First-principles data

Calculations on a (10-10) film of Y3NiIn5 (around 13 Å in thickness, indices relative to the ordered structure's axes) with HISS (remark: doubtful) yield an E_vac − E_F of 3.78 eV. With LDA, we obtain for a sheet of AlAsSiS (P3m1) (2 ML) (remark: doubtful) an E_vac − E_VBM of 5.91 eV. Calculations on Fe3InSnPb (Amm2) with HSE06 yield a calculated E_gap of 0.00 eV. Calculations on Bi incorporated on the Te sublattice in ZrNbSe2Te2 (P2/m) (on 1 of 8 sublattice sites) with rVV10 yield an electronic density of states near the Fermi level (within about 0.4 eV) of 0.605 states/eV per atom. With BEEF-vdW, we obtain for a neutral Ti-site vacancy in Ti2Mn4Al3 (P-3m1) (periodic cell with 36 atoms) an electronic density of states near the Fermi level (within about 0.4 eV) of 0.737 states/eV per atom, a degree of spin polarisation around E_F of -33.75 %, a cell spin magnetic moment of 15.39 μ_B and a largest atomic spin magnetic moment of 2.320 μ_B. Calculations on a neutral Al-on-P antisite defect in lacroixite (NaAlPO4F) (48-atom simulation cell, with respect to the elemental phases) with HSE06 yield a formation energy E_f of 5.29 eV. With r2SCAN0, we obtain for pyrochlore scandium pyrosilicate a calculated E_gap of 6.81 eV. With r2SCAN+SOC, we obtain for a neutral Cu-site vacancy in Ca4IrCu (C2/c) (periodic cell with 24 atoms) an electronic density of states near the Fermi level (within about 0.4 eV) of 0.559 states/eV per atom.